Simulation summary

[DFT (PBEsol)] 15R-ZnS, +2.25% shear strain between [11-20] and [1-100]: mean distance to the nearest neighbour = 2.316 Å, shortest distance from Zn to its first shell of neighbours = 2.316 Å, longest distance from Zn to its first shell of neighbours = 2.325 Å
[DFT (PBE)] Pb2ZrTiO6 (I4mm), +1.5% uniaxial strain along [001], other dimensions held: mean distance to the nearest neighbour = 2.050 Å, shortest distance from Ti to its first shell of neighbours = 1.792 Å, longest distance from Ti to its first shell of neighbours = 1.997 Å
[DFT (PBEsol)] cubic SnCu2Ag (F-43m), on the lattice of AgCu2Ga: mean distance to the nearest neighbour = 2.602 Å, mean distance from the Sn site to its 8 nearest neighbours = 2.602 Å
[DFT (PBE)] MoS2, sheet: mean distance to the nearest neighbour = 2.414 Å, height between the outermost atoms = 3.125 Å, lattice constant a = 3.186 Å, mean distance from the S site to its 3 nearest neighbours = 2.414 Å